Simulation summary

According to r²SCAN + T-matrix and Boltzmann transport, interstitial C in wurtzite ZnO (P63mc) (charge +1, 1 unpaired electron, no free-carrier scattering, 1e20 defects/cm³) (remark: this method missed its lab check on dopants that give free carriers; the defect's scattering is probably a little low; leaves out scattering by the defect's spin or reorientation; the longest shear waves are probably too slow; rough, as an atom is too loosely held to be harmonic) has an average phonon-defect relaxation rate 1/τ at 0.5 THz, force-constant change only of 0.083 ns⁻¹ and an average phonon-defect relaxation rate 1/τ at 1 THz, force-constant change only of 0.94 ns⁻¹.
At the r²SCAN+rVV10 level, the removal of one surface atom as CCl4(g) on H-covered 4H-SiC(0001) face (H:Si = 1:1 in the top layer) after 6.1 H per nm² are replaced by Cl (surface area of 0.98 nm² per cell) (remark: not checked against measurements; an upper bound; on the hexagonally stacked one of this polytype's two terraces) shows a minimum removal energy over the sites sampled, any ligands coming from the surface of 15.53 eV.